DFT results

formula	symmetry	method	result
W2Co4CuNi	P4/nmm	MACE-MPA-0 (machine-learned potential)	elastic constant C44 151.6 GPa; Poisson's ratio (Hill average) 0.302; longitudinal speed of sound in a polycrystal 5.691 km/s; transverse speed of sound in a polycrystal 3.033 km/s; elastic Debye temperature 442.4 K
Hf6CO2	P-31m, No. 162	PET-MAD-S 1.6 (machine-learned potential)	elastic constant C44 89.37 GPa; Poisson's ratio (Hill average) 0.283; longitudinal speed of sound in a polycrystal 4.418 km/s; transverse speed of sound in a polycrystal 2.430 km/s; elastic Debye temperature 323.8 K
Ca3Fe2O5F2	I4/mmm, No. 139	MACE-MPA-0 (machine-learned potential)	elastic constant C44 4.83 GPa; Poisson's ratio (Hill average) 0.417
MnCr2SnO6	R3	rigid-ion Morse (force field)	elastic constant C44 95.09 GPa; Poisson's ratio (Hill average) 0.290; longitudinal speed of sound in a polycrystal 7.391 km/s; transverse speed of sound in a polycrystal 4.022 km/s; elastic Debye temperature 603.4 K
LiTaIrAl	F-43m, No. 216	PBEsol	elastic constant C44 145.5 GPa; Poisson's ratio (Hill average) 0.265; longitudinal speed of sound in a polycrystal 5.286 km/s; transverse speed of sound in a polycrystal 2.989 km/s; elastic Debye temperature 408.4 K
Sr2AuAl	R3m, No. 160	MACE-MPA-0 (machine-learned potential)	elastic constant C44 8.18 GPa; Poisson's ratio (Hill average) 0.288; longitudinal speed of sound in a polycrystal 2.612 km/s; transverse speed of sound in a polycrystal 1.426 km/s; elastic Debye temperature 143.5 K
Ti2NiAl3	R-3m, No. 166	MACE-MPA-0 (machine-learned potential)	elastic constant C44 76.28 GPa; Poisson's ratio (Hill average) 0.250; longitudinal speed of sound in a polycrystal 7.281 km/s; transverse speed of sound in a polycrystal 4.202 km/s; elastic Debye temperature 565.6 K
Cd5Mg2S6Se	R3m	PET-OMat-S+D3(BJ) (machine-learned potential)	elastic constant C44 14.23 GPa; Poisson's ratio (Hill average) 0.367; longitudinal speed of sound in a polycrystal 4.317 km/s; transverse speed of sound in a polycrystal 1.976 km/s; elastic Debye temperature 227.3 K